Calculated properties

Crystal	Case	Functional	Remark	F-P separation at the saddle point (bond broken in the reaction) [Å]	Lower bound on the imaginary-mode wavenumber of the transition state [cm⁻¹]
bare monoclinic ZrO2(001)	etch step PF3(g) → F (on 2 Zr) + PF2 (on 1 O and 1 Zr), with the surface's Zr-O parted (PF3 breaking its P-F bond), 1.07 nm² cell	r2SCAN+rVV10	the surface is metastable, as it has a lower form	1.81	75